2H-WSe2, V_W-V_W, 2H polytype, at the measured lattice, charge 0, atom: Se with 2 W at 2.47 to 2.54 Å, 2.5 Å from the defect
functional: r2SCAN
Se Bader charge q (ground state): -0.52 e
Se Bader charge variation ΔQ with respect to the perfect lattice: 0.02 e